Calculated properties

m-zirconium(IV) oxide, fluorine interstitial (F(i)), charge -1, C1 symmetry, atom: the defect's F, with 3 Zr and 6 O as neighbours by r²SCAN => largest wavenumber from the one-atom partial Hessian (rest of the lattice frozen) 447 1/cm, ν̃_E (intermediate-stiffness axis, all other atoms fixed) 386 1/cm, lowest vibrational wavenumber from the single-atom partial Hessian (all other atoms frozen) 237 1/cm, highest single-atom vibrational wavenumber in a 72-site cell with one k-point and all other atoms frozen 447 1/cm
the reaction Ru(dmpd)2* + H* → Ru(dmpd)* + Hdmpd* on Ru(0001), Hdmpd: 2,4-dimethyl-1,3-pentadiene, dmpd: 2,4-dimethylpentadienyl by harmonic transition-state theory on RPBE//rev-vdW-DF2 (remark: the path may rise further; the barrier may be far too high, as the path may not begin at the reactant's lowest pose; only an estimate, as no saddle converged) => log10 of the forward rate constant in s⁻¹ at 200 °C, per site at unit coverages 5.4, log10 of the forward rate constant in s⁻¹ at 300 °C, per site at unit coverages 6.6, log10 of the forward rate constant in s⁻¹ at 400 °C, per site at unit coverages 7.4, log10 of the reverse rate constant in s⁻¹ at 300 °C, per site at unit coverages -7.8
HfZrO4 (space group Pc), Zn on Hf's site, polar orthorhombic phase, Hf and Zr in alternate (001) planes, charge -1, spin 1/2, about C1 symmetry, nucleus: O with 1 Hf at 2.00 Å, 1 Zr at 2.09 Å and 1 Zn at 2.16 Å, 2.68 Å from the atom with the most spin by HSE06 (remark: this charge is never the stable one) => isotropic ¹⁷O HFCC -6.07 MHz, anisotropic part b of the ¹⁷O hyperfine interaction (A∥ = a_iso + 2b) -6.35 MHz, N↑ − N↓ in the atom's Voronoi cell 0.034 electrons, integrated s spin density inside the atomic PAW sphere 0.001 electrons, integrated p spin density inside the atomic PAW sphere 0.031 electrons
pristine InP (110) facet, O atom (in OH; bonded to H, and to In of the surface) of the adsorbed product of the step H2O → OH* + H* (H2O dissociates at a bond to H), at a coverage of 0.68/nm² by PBEsol ΔSCF on r2SCAN+rVV10 geometries (remark: not checked against measurements; the product may have lower forms) => O 1s XPS peak shift in binding energy, referenced to O with 2 bonded H neighbours in H2O vapour -5.22 eV
hafnon (hafnium(IV) silicate), phosphorus–vacancy complex (P(Si)–V(O)), charge -1, atom: P with 2 O at 1.65 Å and 1 Si at 2.36 Å, part of the defect by PBEsol ΔSCF on r2SCAN geometries (remark: such values missed their lab check, which had only other elements) => P 2p core-level shift with respect to P_Si in the +1 charge state -4.12 eV
amorphous 1:3:6 indium-gallium-zinc oxide, Zn atom (bonded to 4 O; 3.30 Å from the defect) at interstitial H (charge +1; as a hydroxyl; nearest metals Zn at 2.2 Å, Zn at 2.4 Å, Ga at 2.4 Å, In at 2.7 Å and Zn at 2.8 Å) by HSE06 on r2SCAN geometries (remark: such values missed their lab check; a learned potential made the glass) => QCC C_Q for Zn-67 -19.9 MHz
reaction SiH3N(CH3)2* → N(CH3)2* + SiH3* on Si-terminated PtSi(011) (axes b < a < c) precovered with 15.8 Si per nm², 1.58 nm² of surface per periodic cell by harmonic transition-state theory on optB88-vdW//rev-vdW-DF2 (remark: the same calculation in rev-vdW-DF2 missed its lab check on clean surfaces' barriers; the surface itself rearranges; the search may have missed a lower arrangement of the layer; DFT didn't follow the whole path; may be too fast, as any rise to the separated fragments isn't counted) => decadic logarithm of the forward rate coefficient in s⁻¹ at 200 °C 9.1, decadic logarithm of the forward rate coefficient in s⁻¹ at 300 °C 9.6, decadic logarithm of the forward rate coefficient in s⁻¹ at 400 °C 10.0, common logarithm of the reaction probability per molecule striking the surface from the gas at 300 °C 0.0
rock-salt lead monoselenide (space group Fm-3m), germanium at the selenium position (Ge(Se)) by HSE06 (remark: this charge state isn't settled) => dNN(Ge–Se) at q = +4 2.51 Å, off-center displacement of Ge (charge state +4) 2.41 Å, dNN(Ge–Pb) at q = -2 2.88 Å, off-center displacement of Ge (charge state -2) 0.00 Å
H3O⁺-assisted cleavage of the Nb–O bond by HF in water for the NbO(OH)2-ONbO(OH)2 cluster model of Nb2O5, microsolvated by 3 additional waters, etchant at 1 mol L⁻¹ with its components already associated, alternative to the lowest-energy path found, new group first adds to the metal by ωB97M-V/SMD//B3LYP-D4 (remark: this method missed its lab check; rough, as a constrained structure stands in for a saddle; a structure keeps a stray imaginary mode; the metal has fewer neighbors than in many solids, so may react far more easily than its film; the metal may hold too few waters; ωB97M-V's barriers on metals are below measured ones; forms with a further bridge, which can be much lower, were left out) => Δ‡G at 25 °C (greatest increase from the reactants or any preceding local minimum) 41.5 kJ/mol
otherwise H-covered Si(110), band of the Si-H stretch of SiH bonded to three Si (one mode per cell) at the reacting site before the step Cl* + H* → HCl(g) (at two top atoms that face each other across a trough (Ge-Cl and Ge-H)), 1.3 nm² cell by r2SCAN+rVV10 (remark: not checked against measurements) => surface-normal component of the infrared intensity per cell 5.2 km/mol
α-cristobalite SiO2(101) with a single-silanol density of 4.9 nm⁻², band of the Hf-O stretch of O bonded to Hf and Si (mixed with the Si-O stretch of O bonded to Hf and Si; one mode per cell) at the reacting site after the step Hf-O-H* + SiH3(NiPr2) → Hf-O-SiH3* + HNiPr2 (earlier: HfCl4 binds at O-H and loses Cl as HCl, then H2O replaces the grafted group's Cl with OH, releasing HCl (three times)), cell covering 1.6 square nanometres by r2SCAN+rVV10 (remark: not checked against measurements; the product may have lower forms; less sure, as it couples to atoms that were held) => surface-normal component of the infrared intensity per cell 47 km/mol
bixbyite-phase In2O3(111) after hydroxylation, with 3.4 OH/nm² in bridging positions, surface O atom (bonded to H and In, and to Ga of the adsorbate; 0.8 Å above the adsorbate-free surface's top heavy atom) beside the adsorbed product of the step O-H* + GaEt3 → O-GaEt2* + C2H6, at a coverage of 0.56/nm² by r2SCAN+rVV10 (remark: the product may have lower forms) => interatomic distance between bonded O and H atoms 0.96 Å, interatomic distance between bonded O and In atoms 2.18 Å, length of the O-Ga bond to the adsorbed species 1.97 Å
single Pt adatom on the Mg(0001) surface by RPBE (remark: the same calculation in r2SCAN+rVV10 missed its lab check on barriers; the adatom is metastable, as it's lower once it enters or rearranges the surface) => surface exchange barrier 0.256 eV
initially clean Ge(100)-p(2×2) with buckled dimers after adsorption of 6.3 I atoms per nm², simulation cell with a 1.28 nm² cross-section parallel to the surface by r2SCAN+rVV10 (remark: from a provisional projection) => mean I-Ge ICOHP for added iodine bonded to 1 Ge -5.21 eV, mean ICOBI per I–Ge bond, added I with 1 Ge neighbors 0.97
vacancy on a Si site near the interface of pseudomorphic Ge on (001) Si, site with 4 bonded Si neighbours, 7.5 Å into Si from interface 1 by r²SCAN (remark: one site in one model; the same calculation in HSE06 missed its lab check) => effective U for charge state -1 0.09 eV
ZrC (space group Fm-3m), Rh on C's site by PBEsol on r2SCAN geometries (remark: not checked against measurements) => heat of solution of rhodium (references: bulk Rh, diamond-phase carbon) 4.42 eV
zirconium(IV) silicate (space group I41/amd), lanthanum at the zirconium position (La(Zr)), charge +1, spin 1, about C1 symmetry, nucleus: O with 1 Si at 1.60 Å, 1 Zr at 2.14 Å and 1 La at 2.44 Å, 2.43 Å from the atom with the most spin by r2SCAN on HSE06 geometries (remark: the defect's images may have set the spin's place; in a test radical the isotropic part was over 25% off the all-electron value) => isotropic ¹⁷O HFCC -5.16 MHz, anisotropic part b of the ¹⁷O hyperfine interaction (A∥ = a_iso + 2b) -8.75 MHz
TiN(111) with NH adsorbed at 100% of the lattice positions that the next N atoms would occupy, O atom (in CO2; bonded to C, and to 3 Ti of the surface) of reacted CO2 (turned into CHNO2 (with NH from the slab, on Ti)), at a coverage of 1.08/nm² by RPBE ΔSCF on r2SCAN+rVV10 geometries (remark: its lab check passed, but had no case like this; an idealized termination; other products may be lower) => O 1s BE (vs. EF, one-point calibration to experiment) 531.46 eV
NH2 adsorbed on Ir(211) precovered with 1.6 acac per nm², 1.82 nm² cell, acac: acetylacetonate by optB88-vdW//rev-vdW-DF2 (remark: the same calculation in rev-vdW-DF2 missed its lab check on clean surfaces; the layer has a lower arrangement that the search missed; the search may have missed a lower arrangement of the layer; the clean surface's cell may differ in width) => weakening of adsorption relative to the clean surface (positive if weaker) 0.14 eV
zinc-blende ZnS (space group F-43m), Na on Zn's site next to a vacancy of Zn, charge -1, atom: S with 1 S at 2.11 Å, 2 Zn at 2.40 Å and 1 Na at 2.61 Å, 2.0 Å from the defect by HSE06 ΔSCF on r2SCAN geometries (remark: such values missed their lab check, which had only other elements) => S 2p core-level binding energy shift from the defect-free crystal 0.53 eV
the aqueous cleavage of the Si-H bond of SiH(CH3)2-H (a cluster model of hydrogen-rich SiC or SiCO) by F⁻, 3 further explicit waters, etchant at 1 mol/L, associative path by ωB97M-V/SMD//B3LYP-D4 (remark: this method missed its lab check; a structure keeps a stray imaginary mode) => Gibbs free energy of the first intermediate (adduct) relative to the separated reactants at 25 °C 83.5 kJ/mol
BCl3 adsorbed on chlorinated α-Al2O3(0001) bearing 5.1 terminal Cl and 5.1 bridging OH per nm², molecular adsorbate, areal density 0.73 nm⁻² by RPBE-D3//r2SCAN+rVV10 (remark: not checked against measurements) => E_ads (negative for stable adsorption) -0.21 eV
Hf0.5Zr0.5O2 with the monoclinic P21/c structure and dual cation substitution by Si (6.25%) and Ce (6.25%), σ = 0, single SQS configuration, Hf14Zr14Si2Ce2O64 by HSE06 on r2SCAN+rVV10 geometries (remark: not checked against measurements; the monoclinic phase is strongly distorted) => highest occupied electronic level measured from that of the polar Pca2_1 structure, with energies lined up at the anions -0.07 eV, conduction band edge relative to that of the polar Pca21 phase, with levels aligned at the anions -0.15 eV
Si on Ga's site with added H near the interface of Al2O3 on GaN(0001), d = 3.5 Å into GaN, interface 1: Ga-polar GaN(0001)/Al2O3 by TASK (remark: one site in one model; the passivant doesn't stay bonded at the defect; its depth differs with its charge; the same calculation in HSE06 missed its lab check) => Et − Ev (+2/0), GaN 2.15 eV
zinc-blende cadmium monosulfide, iron interstitial (Fe(i)) by DD-RSH-CAM (remark: a lower state may be missing; a charge may not be stable; this method missed its lab check on levels) => emission bandwidth at 300 K for electron capture by a center of charge +3 0.42 eV
titanium (space group P63/mmc), interstitial B atom at a prismatic edge dislocation with b = 1/3⟨11-20⟩, b = 1/3⟨11-20⟩, line direction [0001], slip plane (1-100), one defect per 9.2 Å of dislocation line by RPBE on PBEsol geometries (remark: the same calculation in r2SCAN missed its lab check in other metals) => defect–dislocation interaction energy, with attraction counted as positive 0.18 eV
amorphous Ga-Zn oxide (Ga:Zn = 1:5), metal with a share of the trapped electrons at interstitial H (charge -1; with two electrons trapped on metals) by LAK ΔSCF on r2SCAN geometries (remark: not checked against measurements; a learned potential made the glass; without the cell's charged background, about 0.2 eV higher per unit of positive charge; some sites may ionize in a larger cell; most sites include a lasting rearrangement of the glass; most sites are probably less stable than at charge +1) => Ga 2p core-level shift (CLS) averaged over 11 Ga sites and referenced to the mean Ga binding energy in the defect-free film -0.55 eV, Ga 2p BE shift vs. the defect-free film's Ga mean (lowest of 11 Ga sites) -1.06 eV, ΔBE(Ga 2p) relative to the Ga mean in the defect-free film (max of 11 Ga sites) -0.21 eV
Σ5 (210)[001] symmetric tilt coincidence-site-lattice boundary in CsCl-type RuAl with Co occupying the Ru site, areal solute density 1/1.19 nm⁻² by GGA-PBEsol (remark: not checked against measurements) => ΔW_sep per solute atom (Rice-Wang), solute at the most stable site of either fracture surface, negative for embrittlement -0.15 eV
amorphous In-Zn-O with In:Zn = 1:1, O atom (bonded to 2 In and 2 Zn; to 1 In and 3 Zn without the defect; 2.54 Å from the defect) at interstitial H (charge -1; as a hydroxyl; nearest metals Zn at 2.3 Å, In at 2.5 Å, Zn at 2.5 Å, Zn at 2.7 Å and In at 3.0 Å) by r²SCAN (remark: such values missed their lab check; a learned potential made the glass; it may ionize in a larger cell; metals trap two of the electrons, and in HSE06 such forms are almost never as stable as charge +1; includes a lasting rearrangement of the glass) => ¹⁷O NMR quadrupolar coupling parameter C_Q 2.15 MHz, quadrupolar asymmetry 0.31
the reaction MoH2Cp2(g) + 3 SiH2I2(g) → MoSi2(s) + SiI2(g) + 5 C2H2(g) + 2 H2(g) + 4 HI(g) by CCSD(T) with measured sublimation enthalpies and rev-vdW-DF2's formation energy of the solid => reaction enthalpy at 298 K 11.08 eV
amorphous 10:1:1 indium-gallium-zinc oxide, O atom (bonded to 3 In; 2.93 Å from the defect) at an O vacancy with one H 2.1 Å away (charge -1; as H on metal; the missing O was bonded to 3 In and 1 Zn; the metals nearest to the vacant site are In at 1.6 Å, In at 1.8 Å, Zn at 2.4 Å, In at 2.8 Å and In at 3.5 Å) by r²SCAN (remark: such values missed their lab check; a learned potential made the glass; it may ionize in a larger cell; metals trap two of the electrons, and in HSE06 such forms are almost never as stable as charge +1; the sign means little, as η is near 1) => ¹⁷O NMR quadrupolar coupling parameter C_Q 3.14 MHz, quadrupolar asymmetry 0.93
regular bond between Zn and O near the interface of amorphous Al2O3 on (11-20) ZnO, 0.1 Å into the ZnO from interface 1, total charge 0, reaction: Zn-O + H2 → Zn-H + H-O by r2SCAN+rVV10 + transition-state theory with a kT/h prefactor (remark: one path at one site in one model; not checked against measurements) => decadic logarithm of the ZPVE-corrected rate constant of the reverse reaction in s⁻¹ at 125 °C 8.0, decadic logarithm of the ZPVE-corrected rate constant of the reverse reaction in s⁻¹ at 400 °C 10.2